Calculations on SrBiFeTiO6 in Pc with r2SCAN yield a largest atomic moment of 3.75 μB, a magnetisation of 0.00 T and a lead of parallel spins over the best other order of -122 meV per magnetic atom.
With r2SCAN, we obtain for scandium pyrosilicate (Sc2Si2O7) in P21/c a static permittivity of 10.4.
With r2SCAN+DMFT at 600 K with no U on the anions, we obtain for TiVO4 in Pc (double counting: following, bands: r2scan, kelvin: 600, wavelength: 633) a reflectance at 633 nm by DMFT of 21 %, an absorption coefficient at 633 nm by DMFT of 4.2 per μm, a photon energy at which an insulator's absorption reaches 5 per μm by DMFT of 0.9 eV and a solar absorptance of an insulator's 200 nm film by DMFT of 60 %.
Calculations on TiVTc2 in Fm-3m with isotropic Eliashberg theory in PBEsol yield a superconducting temperature by isotropic Eliashberg theory of 0.6 K.
Calculations on a (001) slab of InGa3Al3 in I4mm with r2SCAN yield a surface energy of 0.29 J/m².
Calculations on SiTe2 in I-42d with HSE06 yield a calculated band gap of 1.80 eV.
With r2SCAN+rVV10, we obtain for Ti6W3Hg in R3m a bulk modulus of 169 GPa.
With r2SCAN+rVV10, we obtain for HgCdAs2P2 in C2221 a bulk modulus of 45 GPa.
With AMSET without the carriers' screening of phonons (r2SCAN's bands fitted to HSE06's, with spin-orbit coupling), we obtain for ZrPtPb in F-43m (temperature: 900, bands: hse06, carriers: holes, doping: 19) a Seebeck coefficient with 10¹⁹ holes per cm³ at 900 K by AMSET of 473 μV/K, a peak power factor with holes at 900 K by AMSET of 59.0 μW/(cm K²), a peak power factor with holes at 900 K by AMSET along the best axis of 59.0 μW/(cm K²), a ratio of the best axis's peak power factor with holes at 900 K by AMSET to the worst axis's at that doping of 1.0 and a peak figure of merit with holes at 900 K for an assumed lattice of 2.09.
With r2SCAN, we obtain for Na4PtIn in P63/mmc an energy of formation of -0.20 eV per atom.
With r2SCAN, we obtain for GdTa7O19 in P-6c2 (remark: without scattering by spins) a mean lattice thermal conductivity with one isotope of each element at 300 K by the Boltzmann equation in r2SCAN of 2.53 W/(m K).
With Meep, on r2SCAN with the gap of HSE06, we obtain for Sr8Zr2Ta19Fe14Co2Ir5Ge5Sb16S8 in Imm2 (gap: HSE06, wavelength: 365, period: 100, width: 30, height: 150) a wire-grid extinction ratio at 365 nm of 43.6 dB and a wire-grid transmittance at 365 nm of 62 %.
With r2SCAN, we obtain for Be2GeO4 in I-42d an energy of formation of -2.43 eV per atom.
Calculations on the (221) surface of AgIn3 in Pm-3m with PBEsol yield a work function of 4.07 eV.
With G0W0 from r2SCAN, we obtain for Fe2P-type dipalladium silicide a lifetime of electrons at 2 eV by G0W0 of 18.4 fs, an inelastic mean free path of electrons at 2 eV by G0W0 of 9.3 nm, an inelastic mean free path of electrons at 5 eV by G0W0 of 2.3 nm, a lifetime of holes at 2 eV by G0W0 of 16.9 fs and an inelastic mean free path of holes at 2 eV by G0W0 of 2.0 nm.
With r2SCAN, we obtain for yttrium oxide sulfide (Y2O2S) in Immm a bulk modulus of 103 GPa.
Calculations on Ba5Bi6O18 in R3 with r2SCAN yield a volume of 15.7 Å³ per atom.
With HSE06, we obtain for La6(B3O9)(BO3)3 in Pm (temperature: 300) a lattice thermal conductivity along c at 300 K by the Boltzmann equation in HSE06 of 1.52 W/(m K).
Calculations on AcAs in Fm-3m (temperature: 900, bands: hse06, carriers: electrons, doping: 19) with strained cells' stresses (r2SCAN) yield a longitudinal modulus, as AMSET was given it of 118 GPa.
Calculations on YCo2Si2 in C2/m with r2SCAN yield a calculated band gap of 0.00 eV.
With r2SCAN+rVV10, we obtain for RhIrS3 in Pca21 a net moment of 0.00 μB per atom.
With r2SCAN, we obtain for TiNiP in Pnma a phonon-limited resistivity at 300 K along the best direction in r2SCAN of 61.58 μΩ cm, a ratio of the highest to the lowest resistivity by direction in r2SCAN of 1.95, a phonon-limited resistivity at 77 K by Ziman's formula in r2SCAN of 9.08 μΩ cm, a rise of the phonon-limited resistivity with temperature at 300 K of 0.391 % per K, a Drude lifetime of the electrons at 300 K in r2SCAN of 11.9 fs and a plasma energy in r2SCAN of 2.20 eV.
Calculations on Au3AsS3 in P-43m with AMSET without the carriers' screening of phonons (r2SCAN's bands fitted to HSE06's, with spin-orbit coupling) yield a share of polar phonons in the pure crystal's scattering of electrons at 600 K of 94 %, a ratio of the best axis's peak power factor with electrons at 600 K by AMSET to the worst axis's at that doping of 1.0, a peak power factor with electrons at 600 K by AMSET along the best axis of 7.7 μW/(cm K²), a conductivity with 10¹⁹ electrons per cm³ at 600 K by AMSET of 53 S/cm and a mobility with 10¹⁹ electrons per cm³ at 600 K by AMSET of 33 cm²/(V s).
With r2SCAN+rVV10, we obtain for Tl6PbBr8 in R-3 a density of 6.53 g/cm³, an energy above competing phases of 36 meV/atom and a cohesive energy of 2.88 eV/atom.
Calculations on a (105) slab of Pd5Zn2 in I4/mmm with LDA yield a work function of 5.15 eV.
Calculations on garnet-type Li3Nd3Te2O12 with r2SCAN yield a density of 6.01 g/cm³ and an energy above competing phases of -42 meV/atom.
With r2SCAN, we obtain for Ni3CdGaGe in P-6m2 a bulk modulus of 138 GPa.
Calculations on TiSi31C32 in P-43m (wavelength: 355, thickness: 2000, diameter: 80, bias: 5, gap: HSE06, bands: semilocal) with a photodiode's simulation (drift-diffusion, with HSE06's gap and AMSET on r2SCAN's bands) yield a photodiode bandwidth of 12.90 GHz, a quantum efficiency at 355 nm of 100 %, a bandwidth-efficiency product of 12.85 GHz and a saturation current density of 1745.2 A/cm².
With r2SCAN, we obtain for a (105) slab of CeTh4O10 in I4/mmm an ionization potential of 6.17 eV.
With r2SCAN+rVV10, we obtain for Nb3TeI3Cl4 in P3m1 a shear modulus of 16 GPa and a Young's modulus of 40 GPa.
With r2SCAN, we obtain for boron fluoride oxide (BOF) in Pbca an electronic permittivity of 2.17, a lowest optical vibration at Γ of 25 cm⁻¹ and a highest vibration at Γ, with the longitudinal shift of 1415 cm⁻¹.
Calculations on Nb8W6O7 in P4/mmm with r2SCAN yield a volume of 13.6 Å³ per atom.